Simulation summary

crystal & space group & functional & remark & energy of mixing from CrNi5 and CrMn5 in the Amm2 structure [meV/atom] \\
\hline
CrMn3Ni2 & Amm2 & BEEF-vdW & doubtful: it includes the strain energy of another functional's geometry & 8.548 \\